Simulation summary

the (10-14) ordered NaI0.5Cl0.5 surface in R-3m was studied in r²SCAN+rVV10, where its valence band maximum below the vacuum level equals 5.69 eV.

Within r²SCAN+rVV10, the (31-1) Pb2Na2S3 surface in C2/m is found to have a valence band maximum below the vacuum level of 4.57 eV.